Computed values

BaZnPF (#129) by a fit to the RPA's screening (on r²SCAN's bands) → range-separation parameter of the model dielectric function 1.27 Å⁻¹
kyanite-type Al2GeO5 by a fit to the RPA's screening (on r²SCAN's bands) → range-separation parameter of the model dielectric function 1.46 Å⁻¹
Cs2SiAs2 (#72) by a fit to the RPA's screening (on r²SCAN's bands) → range-separation parameter of the model dielectric function 1.11 Å⁻¹
cubic strontium titanium oxide by a fit to the RPA's screening (on r²SCAN's bands) → range-separation parameter of the model dielectric function 1.44 Å⁻¹
kyanite (Al2SiO5) by a fit to the RPA's screening (on r²SCAN's bands) → range-separation parameter of the model dielectric function 1.49 Å⁻¹
Bi2ZnO4 (C2/m) by a fit to the RPA's screening (on r²SCAN's bands) → range-separation parameter of the model dielectric function 1.34 Å⁻¹
Ca2CdN2 (#139) by a fit to the RPA's screening (on r²SCAN's bands) → range-separation parameter of the model dielectric function 1.31 Å⁻¹
α-B2O3 (P3121) by a fit to the RPA's screening (on r²SCAN's bands) → range-separation parameter of the model dielectric function 1.47 Å⁻¹